Simulation summary

When the etch step (*Si)SiF3 + F(g) → *Si• + SiF4(g) (F• breaking the last Si-Si back bond; once the site has reacted with 2 F2) on F-terminated Si(100)-(2×1), one F per dimer atom (1.18 nm² surface cell) is calculated with r2SCAN+rVV10 (remark: this method missed its lab check on barriers; no saddle was found; semilocal DFT tends to lower or remove radicals' barriers), the reaction barrier with respect to the path's starting point is 0.00 eV.
We ran HSE06-D3(BJ)//r2SCAN+rVV10 on the etch step (*O)2SiF2 + CH2F2(g) → (*O)SiF3 + *OCH2F (CH2F2 breaking the Si-O back bond; once the site has reacted with 1 HF) on amorphous SiO2 slab terminated with OH at an areal density of 4.1 nm⁻² (Si site with initial bond lengths Si-F 1.57, 1.58 Å and Si-O 1.60, 1.61 Å, breaking the 1.61 Å bond, 1.45 nm² cell) (remark: r2SCAN+rVV10 missed its lab check on barriers; one patch of a glass that a learned potential made; one site of one small amorphous model; the surface is metastable, as it has a lower form) and found that its E_act (adsorbed reactants → TS) is 2.58 eV, its ETS (relative to separated reactants) is 2.13 eV and its energy barrier for the reverse reaction is 2.48 eV.